AlH₂Br adsorbed on the Mo(110) surface
functional: optB88-vdW//rev-vdW-DF2
remark: the same calculation in rev-vdW-DF2 missed its lab check on binding energies; some starts fell apart, so it may be short-lived
harmonic-oscillator adsorption free energy at 10 Pa, 200 °C: -1.76 eV
harmonic-oscillator adsorption free energy at 10 Pa, 300 °C: -1.51 eV
harmonic-oscillator adsorption free energy at 10 Pa, 400 °C: -1.25 eV